r2SCAN-D4//ωB97X-D3(BJ) run on gas-phase ion-pair formation e⁻ + InCpCl2 → InCl2⁻ + Cp⁺ + e⁻ (remark: not checked against measurements) finished: thermochemical threshold Eth(0 K) = 7.05 eV